- amorphous In2O3, O atom (bonded to 4 In; 3.67 Å from the defect) at interstitial H (charge -1; as a hydroxyl; nearest metals In at 2.7 Å, In at 2.9 Å, In at 2.9 Å, In at 3.0 Å and In at 3.2 Å): LAK on r²SCAN geometries (remark: such values missed their lab check; a learned potential made the glass; the structure isn't a minimum in HSE06; it may ionize in a larger cell; metals trap two of the electrons, and in HSE06 such forms are almost never as stable as charge +1; includes a lasting rearrangement of the glass) oxygen-17 quadrupolar coupling C_Q -1.50 MHz
- amorphous indium gallium zinc oxide with an atomic ratio of In:Ga:Zn = 5:1:3, O atom (bonded to 4 Zn; 2.81 Å from the defect) at an O vacancy holding one H (charge +1; as H on metal; the missing O was bonded to 2 In and 2 Zn; nearest metals Zn at 1.7 Å, In at 2.5 Å, In at 2.7 Å, Zn at 2.8 Å and Ga at 3.1 Å): LAK on r²SCAN geometries (remark: such values missed their lab check; a learned potential made the glass; includes a lasting rearrangement of the glass) oxygen-17 quadrupolar coupling C_Q 2.26 MHz
- amorphous indium zinc oxide with an atomic In:Zn ratio of 1:5, O atom (bonded to 1 In and 3 Zn; 2.86 Å from the defect) at an O vacancy (charge 0; the missing O was bonded to 4 Zn; nearest metals Zn at 1.5 Å, Zn at 1.8 Å, Zn at 2.0 Å, Zn at 2.4 Å and Zn at 3.2 Å): HSE06 on r²SCAN geometries (remark: such values missed their lab check; a learned potential made the glass) oxygen-17 quadrupolar coupling C_Q -1.65 MHz
- amorphous form of InGaZnO<sub>4</sub>, O atom (bonded to 1 In and 2 Zn; 3.82 Å from the defect) at interstitial H (charge -1; as a hydroxyl; nearest metals Ga at 2.4 Å, Ga at 2.4 Å, Zn at 2.6 Å, Zn at 3.1 Å and Zn at 3.1 Å): LAK on r²SCAN geometries (remark: such values missed their lab check; a learned potential made the glass; metals trap two of the electrons, and in HSE06 such forms are almost never as stable as charge +1; includes a lasting rearrangement of the glass) oxygen-17 quadrupolar coupling C_Q 2.80 MHz
- amorphous form of Ga<sub>2</sub>O<sub>3</sub>, O atom (bonded to 3 Ga; 2.55 Å from the defect) at interstitial H (charge -1; as H on metal; nearest metals Ga at 1.5 Å, Ga at 2.9 Å, Ga at 2.9 Å, Ga at 3.0 Å and Ga at 3.3 Å): HSE06 on r²SCAN geometries (remark: such values missed their lab check; a learned potential made the glass; usually not the lowest form at this charge) oxygen-17 quadrupolar coupling C_Q 5.83 MHz
- amorphous In-Ga-Zn oxide (In:Ga:Zn = 1:1:4), O atom (bonded to 1 In, 2 Ga and 1 Zn; 3.56 Å from the defect) at an O vacancy holding two H (charge +2; as one H on metal and a hydroxyl; the missing O was bonded to 1 In and 3 Zn; nearest metals Zn at 1.9 Å, Zn at 2.0 Å, Zn at 2.4 Å, In at 2.6 Å and Ga at 3.1 Å): LAK on r²SCAN geometries (remark: such values missed their lab check; a learned potential made the glass) oxygen-17 quadrupolar coupling C_Q -2.16 MHz
- amorphous indium zinc oxide with an atomic In:Zn ratio of 1:1, O atom (bonded to 4 In; 3.98 Å from the defect) at an O vacancy (charge +2; the missing O was bonded to 3 In; nearest metals In at 1.9 Å, In at 2.1 Å, In at 2.6 Å, Zn at 2.9 Å and Zn at 3.3 Å): DFT (r2SCAN) (remark: such values missed their lab check; a learned potential made the glass) oxygen-17 quadrupolar coupling C_Q 1.53 MHz, electric-field-gradient (EFG) asymmetry η 0.64
- amorphous indium gallium oxide with an atomic In:Ga ratio of 3:1, O atom (bonded to 1 In and 3 Ga; to 3 Ga without the defect; 4.00 Å from the defect) at interstitial H (charge -1; as H on metal; nearest metals In at 1.7 Å, Ga at 2.3 Å, In at 3.0 Å, Ga at 3.2 Å and Ga at 3.2 Å): HSE06 on r²SCAN geometries (remark: such values missed their lab check; a learned potential made the glass; the structure isn't a minimum in HSE06; usually not the lowest form at this charge; includes a lasting rearrangement of the glass) oxygen-17 quadrupolar coupling C_Q 1.94 MHz
- amorphous indium gallium zinc oxide with an atomic ratio of In:Ga:Zn = 4:2:3, O atom (bonded to 1 In and 3 Zn; 3.93 Å from the defect) at interstitial H (charge -1; as a hydroxyl; nearest metals Ga at 2.2 Å, Zn at 2.2 Å, Ga at 2.5 Å, Zn at 2.6 Å and In at 3.1 Å): DFT (r2SCAN) (remark: such values missed their lab check; a learned potential made the glass; metals trap two of the electrons, and in HSE06 such forms are almost never as stable as charge +1; includes a lasting rearrangement of the glass) oxygen-17 quadrupolar coupling C_Q 2.51 MHz, electric-field-gradient (EFG) asymmetry η 0.81
- amorphous indium gallium oxide with an atomic In:Ga ratio of 1:5, O atom (bonded to 3 Ga; 3.83 Å from the defect) at interstitial H (charge -1; as a hydroxyl; nearest metals Ga at 2.4 Å, Ga at 2.7 Å, In at 2.7 Å, Ga at 2.9 Å and Ga at 3.6 Å): HSE06 on r²SCAN geometries (remark: such values missed their lab check; a learned potential made the glass; metals trap two of the electrons, and in HSE06 such forms are almost never as stable as charge +1; includes a lasting rearrangement of the glass) oxygen-17 quadrupolar coupling C_Q 5.82 MHz
- amorphous indium gallium oxide with an atomic In:Ga ratio of 1:1, O atom (bonded to 2 In and 1 Ga; 2.88 Å from the defect) at an O vacancy holding two H (charge +2; as one H on metal and a hydroxyl; the missing O was bonded to 1 In and 2 Ga; nearest metals In at 2.0 Å, Ga at 2.2 Å, Ga at 2.2 Å, Ga at 3.2 Å and In at 3.3 Å): LAK on r²SCAN geometries (remark: such values missed their lab check; a learned potential made the glass; the structure isn't a minimum in HSE06) oxygen-17 quadrupolar coupling C_Q 3.28 MHz
- amorphous indium zinc oxide with an atomic In:Zn ratio of 5:1, O atom (bonded to 4 In; 2.80 Å from the defect) at an O vacancy (charge +2; the missing O was bonded to 3 In and 1 Zn; nearest metals Zn at 2.5 Å, In at 2.6 Å, In at 2.7 Å, In at 2.7 Å and In at 3.0 Å): DFT (r2SCAN) (remark: such values missed their lab check; a learned potential made the glass) oxygen-17 quadrupolar coupling C_Q -2.16 MHz, electric-field-gradient (EFG) asymmetry η 0.25
- amorphous indium gallium zinc oxide with an atomic ratio of In:Ga:Zn = 1:3:2, O atom (neighbours Ga at 1.80 Å (which has 4 O), Ga at 1.83 Å (4 O), Ga at 2.34 Å (5 O); 2.99 Å from the defect) at an O vacancy (charge +2; the missing O was bonded to 1 Ga and 2 Zn; nearest metals Zn at 2.4 Å, Zn at 2.6 Å, Ga at 2.8 Å, Ga at 3.4 Å and Ga at 3.4 Å): LAK on r²SCAN geometries (remark: such values missed their lab check; a learned potential made the glass; the sign means little, as η is near 1) oxygen-17 quadrupolar coupling C_Q -5.14 MHz, electric-field-gradient (EFG) asymmetry η 0.97
- amorphous indium gallium oxide with an atomic In:Ga ratio of 2:1, O atom (bonded to 2 In and 1 Ga at 1.84 to 2.24 Å), defect-free quenched configuration #1: DFT (r2SCAN) (remark: such values missed their lab check; a learned potential made the glass) oxygen-17 quadrupolar coupling C_Q 4.34 MHz, electric-field-gradient (EFG) asymmetry η 0.68
- amorphous Ga-Zn oxide (Ga:Zn = 5:1), O atom (neighbours Ga at 1.82 Å (which has 4 O), Ga at 1.83 Å (4 O), Zn at 2.11 Å (5 O); 2.65 Å from the defect) at an O vacancy (charge +2; the missing O was bonded to 3 Ga; nearest metals Ga at 2.3 Å, Ga at 2.3 Å, Ga at 2.6 Å, Ga at 2.8 Å and Ga at 3.5 Å): DFT (r2SCAN) (remark: such values missed their lab check; a learned potential made the glass) oxygen-17 quadrupolar coupling C_Q 5.35 MHz, electric-field-gradient (EFG) asymmetry η 0.65
- amorphous indium gallium zinc oxide with an atomic ratio of In:Ga:Zn = 2:1:2, O atom (bonded to 3 In and 1 Ga; to 1 In, 1 Ga and 1 Zn without the defect; 2.53 Å from the defect) at an O vacancy holding two H (charge 0; as two H on metals; the missing O was bonded to 2 In, 1 Ga and 1 Zn; nearest metals Zn at 1.9 Å, In at 2.2 Å, Ga at 2.3 Å, In at 2.6 Å and Zn at 3.1 Å): DFT (r2SCAN) (remark: such values missed their lab check; a learned potential made the glass; includes a lasting rearrangement of the glass) oxygen-17 quadrupolar coupling C_Q -3.04 MHz, electric-field-gradient (EFG) asymmetry η 0.51